Computed values

1. the gas-phase reaction Ru(acac)3 + HF → RuF(acac)2 + Hacac, acac: acetylacetonato: ωB97M(2)//PBE0-D3(BJ) (remark: not checked against measurements) reaction enthalpy at 298 K 139.1 kJ/mol
2. gas-phase reaction Nb(CH3)3Cl2 → Nb(CH3)3Cl + Cl: optB88-vdW//PBE0-D3(BJ) (remark: not checked against measurements) reaction enthalpy at 298 K 392.6 kJ/mol
3. the gas-phase ligand exchange NbF5 + AlH(CH3)2 → NbHF4 + Al(CH3)2F: ωB97M-V//ωB97X-D3(BJ) (remark: not checked against measurements) reaction enthalpy at 298 K -37.2 kJ/mol, Gibbs energy of reaction at 100 °C and 1 bar -42.2 kJ/mol, Gibbs energy of reaction at 200 °C and 1 bar -43.6 kJ/mol, Gibbs energy of reaction at 300 °C and 1 bar -45.1 kJ/mol, Gibbs energy of reaction at 400 °C and 1 bar -46.5 kJ/mol
4. abstraction Zn(CH3)2(g) + OH(g) → Zn(CH2)(CH3)(g) + H2O(g): PBE0-D3(BJ)//ωB97X-D3(BJ) reaction enthalpy at 298 K -70.5 kJ/mol